Computed values

With HSE06 ΔSCF on r²SCAN geometries, we obtain for the Mg(Ga)–N(As) center in gallium arsenide (charge -1, atom: Mg with 1 N at 2.12 Å and 3 As at 2.62 Å, part of the defect) (remark: such values missed their lab check, which had only other elements; one k-point can split like atoms by about 0.3 eV; the frozen core may make Mg's shifts 10 to 20% too large) a Mg 2p core-level shift with respect to Mg_Ga in the -1 charge state of 0.66 eV.
Calculations on the Mg(C)–S(C) center in diamond (carbon) (charge 0, atom: Mg with 9 C at 1.80 to 2.29 Å and 1 S at 2.15 Å, part of the defect) with HSE06 ΔSCF on r²SCAN geometries (remark: such values missed their lab check, which had only other elements; one k-point can split like atoms by about 0.3 eV; the frozen core may make Mg's shifts 10 to 20% too large) yield a Mg 2p core-level shift with respect to Mg_C in the -2 charge state of 3.65 eV.